PBEsol on HSE06 geometries predicts that C on O's site next to W on Hf's site in monoclinic HfO2 in P21/c (charge +1, spin 1/2, on the O site with 4 Hf at a mean 2.20 Å, about C1 symmetry, nucleus: Hf with 6 O at 2.02 to 2.29 Å and 1 C at 2.33 Å, 2.33 Å from the atom with the most spin) (remark: this charge is never the stable one) has an atomic spin population (Voronoi partitioning) of 0.019 electrons.